formula, case, method, remark, (+1/0) charge transition level above the Si VBM [eV]
O vacancy with added OH near the Si4O5N2/Si(001) interface, 0.3 Å into the amorphous Si4O5N2 from interface 1, r2SCAN, one site in one model; one charge is only metastable; a lower structure may be missing; a nearby site is lower; a lower state of another sort isn't counted; its depth differs with its charge; the same calculation in HSE06 missed its lab check, -0.09